Calculated properties

[rev-vdW-DF2] the reaction HF* → F* + H* on W(110): F-H distance in the transition state (breaking bond) = 1.15 Å, magnitude of the transition state's imaginary frequency (rigid slab) = 862 cm-1, net Bader charge on the adsorbate in the transition state = -0.41 e, zero-point correction to the forward barrier = -0.11 eV